## CoIr2SeS3 (space group R-3m)
r2SCAN+rVV10 results
shear modulus: 53 GPa
Young's modulus: 137 GPa

## Hf4Ru7As6 (space group Amm2)
DFT-r2SCAN results
shear modulus: 82 GPa
Young's modulus: 215 GPa

## GaSiO2N (space group C2/m)
DFT-r2SCAN results
shear modulus: 124 GPa
Young's modulus: 316 GPa

## ZrSi2 (space group Cmcm)
DFT-r2SCAN results
shear modulus: 101 GPa
Young's modulus: 240 GPa
lab value: Young's modulus 262.82 GPa (293 K)